Simulation summary

Al3Y [P63/mmc], 0.2 at.% excess Al / r2SCAN + transition-state theory with r2SCAN vibrations (remark: this method missed its lab check on diffusion in compounds; a lower path may exist) / base-10 logarithm of the formula-unit diffusion coefficient for net, non-tracer transport parallel to c, in cm²/s, at 300 °C -32.4 / base-10 logarithm of the formula-unit diffusion coefficient for net, non-tracer transport parallel to c, in cm²/s, at 400 °C -27.7 / D$_0$,c(formula unit), net transport, not tracer 0.09 cm²/s